Simulation summary

The (010) surface of monoclinic La2CoMnO6 (lanthanum cobalt manganese oxide) in P21/c (slab thickness = 8.1 Å) was studied in HSE06, where its γ_surf equals 1.23 J/m^2.
Within HSE06, the (11-20) surface of rhombohedral BaPdAg2 intermetallic in R-3m (slab thickness = 4.6 Å) is found to have a calculated energy gap of 0.00 eV.
Within PBEsol, Mo substituting for Co in CsCl-type CoSi in Pm-3m (1 in 16) is found to have a density of electronic states g(E) within roughly 0.4 eV on either side of the Fermi level of 0.626 states/eV per atom, a spin polarization ratio near the Fermi energy of -27.19 %, a net spin magnetisation per cell of 7.131 Bohr magnetons and a max. atomic spin moment ms of 0.781 Bohr magnetons.
TiTaNbMo6 in Fmm2 was studied in PBEsol, where its density of electronic states g(E) within roughly 0.2 eV on either side of the Fermi level equals 0.657 states/eV per atom, its polycrystalline shear modulus in the Voigt-Reuss-Hill approximation equals 91.76 GPa, its VRH Young's modulus equals 244.1 GPa, its VRH Poisson's ratio equals 0.330, its longitudinal sound speed in the polycrystalline material equals 5.868 km/s and its transverse acoustic velocity vT in polycrystalline form equals 2.956 km/s.
The (110) surface of tetragonal Hf5MnFe4 intermetallic in P4/mmm (slab thickness = 6.6 Å) was studied in HSE06, where its density of electronic states g(E) within roughly 0.2 eV on either side of the Fermi level equals 0.444 states/eV per atom, its spin polarization ratio near the Fermi energy equals -3.64 % and its max. atomic spin moment ms equals 3.924 Bohr magnetons.
The (100) surface of monoclinic Mg2Pd3Zn4 intermetallic in C2/m (slab thickness = 8.3 Å) was studied in r2SCAN, where its γ_surf equals 1.38 J/m^2.
a monoclinic In2HfCl2Br4(001) slab in C2/m (slab thickness = 11.9 Å) was studied in vdW-DF-cx, where its calculated energy gap equals 2.87 eV.
P substituting for S (3-fold site) in V3Ag2SbS6 in P31m (1 in 18) was studied in r2SCAN, where its substitution energy equals 1.34 eV.
Within PET-MAD-S 1.6 (machine-learned potential), a neutral Ta vacancy (next to 6 Ru and 8 Ta) in orthorhombic Ta2Ru intermetallic in Cmcm (supercell of 36 atoms, under ruthenium-rich conditions) is found to have a formation energy E_f of 1.78 eV.
Within optB86b-vdW, a neutral In vacancy in trigonal gold indium antimonide (AuInSb) in P3m1 (27-atom supercell, referenced to the pure elements) (remark: doubtful: it includes the strain energy of another functional's geometry) is found to have a formation energy E_f of 0.82 eV.
Within r2SCAN, the (100) surface of tetragonal beryllium silver tin telluride (BeAg2SnTe4) in I-42m (slab thickness = 9.1 Å) is found to have an average nearest-neighbor distance ⟨dNN⟩ of 2.612 Å, a slab thickness between the outermost nuclei of 9.055 Å and a minimum interatomic distance of 2.490 Å.
rhombohedral tungsten ruthenium nickel silicide (WRuNiSi3) in R3m was studied in r2SCAN, where its unit-cell edge length a equals 3.900 Å, its unit cell dimension c equals 20.04 Å, its ρ equals 8.075 g cm⁻³, its average nearest-neighbor distance ⟨dNN⟩ equals 2.409 Å and its minimum interatomic distance equals 2.393 Å.